Simulation summary

| Crystal | Space group | Method | Remark | Highest Γ-point phonon frequency [1/cm] |
|---|---|---|---|---|
| Nb3TiO8 | Pmmm | MACE-MPA-0 (machine-learned potential) | without LO-TO splitting | 562 |
| BaAgCuBi2 | P4/nmm | DFT (PBEsol) | without LO-TO splitting | 162 |